Calculated properties

Compound; Symmetry; Theory; Maximum squared thickness-shear coupling factor [%]; Largest effective transverse piezoelectric coefficient of a clamped film [C/m²]; Maximum piezoelectric energy-harvesting figure of merit (FOM) [GPa]
Li2VO2(PO4); Pna21; r²SCAN; 6.5; 0.48; 3.0
keutschite (Cu2AgAsS4); -; r²SCAN; 1.3; 0.23; 0.4
CuGaSnSe4; I-4; r2SCAN+rVV10 and r2SCAN; 1.0; 0.18; 0.32
orthorhombic Ga2YLaO6; Pmc2_1; r²SCAN; 0.2; 0.35; 0.64
orthorhombic MgSrBaAs2; Cmc2_1; r2SCAN+rVV10 and r2SCAN; 6.6; 0.55; 2.3
tetragonal AlHg2CuS4; I-4; r²SCAN; 5.1; 0.57; 2.2
orthorhombic Mn2Ca3O7; Cmc2_1; r2SCAN+U and PBEsol+U; 0.3; 0.32; 0.4
monoclinic Ba2NbO9P2F; P2_1; r²SCAN; 0.1; 0.07; 0.05